When MoGeSi (P4/nmm) is calculated with PET-OMat-S (machine-learned potential), the Voigt–Reuss–Hill shear modulus is 107.5 GPa, the E_Hill is 263.8 GPa, the elastic stiffness coefficient c11 is 274.2 GPa, the elastic stiffness coefficient c12 is 127.8 GPa, the elastic stiffness coefficient c13 is 76.37 GPa and the elastic stiffness coefficient c33 is 337.2 GPa.